Simulation summary

HSE gives the (11-20) surface of ordered Hf0.5Ti0.5N in P63/mmc (film thickness 7.7 Å) a work function of 3.5 eV. DFT-LDA predicts that a slab cut parallel to the (100) plane of Ba2In3Bi2 (approximately 12 Å thick, indexed in the ordered unit cell, with As on the outermost Bi sites) has a work function of 3.5 eV. HSE predicts that the (11-20) surface of SrMgCu2Ga2 in P-3m1 (film thickness 8.5 Å) has a work function of 3.6 eV. r2SCAN+SOC gives the (11-20) surface of ZrAuIn in P63mc (film thickness 11.4 Å) a work function of 4.5 eV.